With GGA-PBE, we obtain for ordered Hf₀.₅Zr₀.₅O₂ in Cmmm, No. 65 an energy relative to the R-3m structure of -32.92 meV/atom.